Computed values

ZrO₂ in the tetragonal P42/nmc structure with La replacing 6.25% of the cations, charge-balanced by vacancies on 1.56% of the O sites, coherent with the (111) plane of the polar phase at +2% biaxial strain, in its own most stable orientation, one SQS supercell (Zr₃₀La₂O₆₃) | r2SCAN+rVV10 (remark: the tetragonal cell is distorted, and is tetragonal only on average) | Z*(La), mean: 4.25 e | Z*(Zr), mean: 5.37 e | Z*(O), mean: -2.69 e
(La, Ta)-codoped t-HfO₂ (P42/nmc) with dopants on 6.25% and 6.25% of cation sites, respectively, coherent with the (001) plane of the polar phase at -2% biaxial strain, in its own most stable orientation, one SQS supercell (Hf₂₈La₂Ta₂O₆₄) | r2SCAN+rVV10 (remark: the tetragonal cell is distorted, and is tetragonal only on average) | Z*(La), mean: 4.26 e | Z*(Hf), mean: 5.22 e | Z*(Ta), mean: 6.11 e | Z*(O), mean: -2.61 e